Simulation summary

Crystal & Symmetry & System & Method & Remark & Result \\
\hline
gaseous (cyclopentadienyl)tris(dimethylamido)zirconium (ZrCp(NMe2)3) & - & N atom (bonded to 2 C and Zr; one of 3 alike), in the isolated-molecule limit & r2SCAN on r2SCAN+rVV10 geometries & - & Bader charge of N (ground state) -1.31 e; Bader charge of N (with the core hole, counting its charge) -1.21 e; range of the initial-state N 1s shifts over the like atoms (highest less lowest) 0.34 eV \\
interstitially incorporated B in amorphous Ta$_2$N & - & relaxed from the largest voids, site-averaged & PBEsol on r2SCAN geometries & the same calculation in r2SCAN missed its lab check; a learned potential made the glass; some hops end in hardly any well; the glass settled further at some sites; single hops understate the barrier to diffusion & barrier of the easiest single hop 1.24 eV; solution energy at the easiest hop's saddle (against bulk B) 0.66 eV \\
alpha-aluminium oxide & R$\bar{3}$c & hafnium substitutional on aluminum (Hf$_{Al}$), total magnetic moment 0 μB for q = -1 and 1 μB for q = -2 & r2SCAN meta-GGA & one charge would lose its carrier to a band & mass-weighted displacement ΔQ between the charge states (-1/-2) 2.48 amu^½ Å; largest displacement of an atom between the charge states (-1/-2) 0.21 Å \\
Ga-doped monoclinic Hf$_{0.5}$Zr$_{0.5}$O$_2$ (P21/c) with Ga on 12.5% of cation sites and charge-compensating vacancies on 3.12% of O sites & - & film constrained in plane to the (111) net of the polar phase, biaxially strained by 0%, own lowest-energy orientation, alloy modeled by one Hf$_{14}$Zr$_{14}$Ga$_4$O$_{62}$ SQS & r2SCAN+rVV10 & the monoclinic phase is strongly distorted & effective coordination number of O 3.1; mean bond length of O 2.096 Å \\
(CH3)2NNH2 adsorbed on Ni(111) & - & - & optB88-vdW//rev-vdW-DF2 & the same calculation in rev-vdW-DF2 missed its lab check & adsorption energy (negative if bound) -1.47 eV; formation energy (against CH4(g), NH3(g) and H2(g)) 1.91 eV \\
amorphous SiO$_2$ with an OH coverage of 4.1 nm⁻² & - & etch step (*O)2SiF2 + HCl(g) → (*O)SiClF2 + *OH (HCl breaking the Si-O back bond; once the site has reacted with 1 HF), site with one Si atom initially bonded to two F (1.57, 1.57 Å) and two O (1.61, 1.61 Å), 1.45 nm² surface cell & rev-vdW-DF2//r2SCAN+rVV10 & not checked against measurements; one patch of a glass that a learned potential made; one site of one small amorphous model; the surface is metastable, as it has a lower form & adsorption energy before reaction (negative if bound) -0.48 eV; reaction energy (from the separated reactants to the product) -0.03 eV; reaction energy (from the separated reactants to the product, at the best site found) -0.13 eV \\
ZrO$_2$ in the polar orthorhombic Pca2_1 structure with Y replacing 6.25% and Ti replacing 3.12% of the cations, charge-balanced by vacancies on 1.56% of the O sites & - & at zero stress, single quasirandom Zr$_{29}$Y$_2$TiO$_{63}$ supercell without domain walls, tensor axes: 1 long axis, 3 along P (P = 0 in fluorite) & r2SCAN+rVV10 & not checked against measurements & elastic constant C11 353 GPa; elastic constant C22 375 GPa; elastic constant C33 375 GPa; elastic constant C23 127 GPa; elastic constant C13 111 GPa; elastic constant C12 141 GPa \\
IrCp(CO) adsorbed on Si-terminated IrSi(011) (axes b < a < c) & - & - & rev-vdW-DF2 & this method missed its lab check; some starts fell apart, so it may be short-lived & formation energy (against Ir(s), CH4(g), H2O(g) and H2(g)) 6.46 eV \\